Calculated properties

## rhombohedral Sn2Na5 (space group R-3m, No. 166)
DFT (r2SCAN) results
highest phonon frequency: 188 cm-1
mean phonon frequency: 113 cm-1
Debye temperature of the mean phonon frequency: 217 K
widest phonon gap: 0 cm-1
zero point energy: 21.0 meV/atom
isochoric specific heat at 298 K: 0.481 J/(g K)

## Na3TlO2 (space group Pnma)
DFT (r2SCAN) results
highest phonon frequency: 482 cm-1
highest longitudinal phonon frequency at gamma: 482 cm-1
mean phonon frequency: 213 cm-1
Debye temperature of the mean phonon frequency: 410 K
widest phonon gap: 0 cm-1
zero point energy: 39.7 meV/atom

## triclinic LiNaB2N2H10 (space group P-1, No. 2)
DFT (r2SCAN) results
highest phonon frequency: 3532 cm-1
mean phonon frequency: 1111 cm-1
Debye temperature of the mean phonon frequency: 2132 K
widest phonon gap: 1080 cm-1
zero point energy: 206.6 meV/atom
isochoric specific heat at 298 K: 1.85 J/(g K)

## cubic WTa (space group Fd-3m, No. 227)
DFT (r2SCAN) results
highest phonon frequency: 198 cm-1
mean phonon frequency: 150 cm-1
Debye temperature of the mean phonon frequency: 287 K
widest phonon gap: 0 cm-1
zero point energy: 27.8 meV/atom
isochoric specific heat at 298 K: 0.131 J/(g K)

## monoclinic Na2Sb4O7 (space group C2/c, No. 15)
DFT (r2SCAN) results
highest phonon frequency: 728 cm-1
highest longitudinal phonon frequency at gamma: 728 cm-1
mean phonon frequency: 299 cm-1
Debye temperature of the mean phonon frequency: 573 K
widest phonon gap: 26 cm-1
zero point energy: 55.5 meV/atom

## monoclinic CoBF5 (space group C2/c, No. 15)
r2SCAN+U results
highest phonon frequency: 1145 cm-1
highest longitudinal phonon frequency at gamma: 1145 cm-1
mean phonon frequency: 407 cm-1
Debye temperature of the mean phonon frequency: 780 K
widest phonon gap: 224 cm-1
zero point energy: 75.6 meV/atom

## cubic Mo3W (space group Fm-3m, No. 225)
DFT (r2SCAN) results
highest phonon frequency: 267 cm-1
mean phonon frequency: 190 cm-1
Debye temperature of the mean phonon frequency: 364 K
widest phonon gap: 0 cm-1
zero point energy: 35.3 meV/atom
isochoric specific heat at 298 K: 0.197 J/(g K)

## cubic Sc2Mn2O7 (space group Fd-3m, No. 227)
r2SCAN+U results
highest phonon frequency: 817 cm-1
mean phonon frequency: 401 cm-1
Debye temperature of the mean phonon frequency: 769 K
widest phonon gap: 24 cm-1
zero point energy: 74.6 meV/atom
isochoric specific heat at 298 K: 0.638 J/(g K)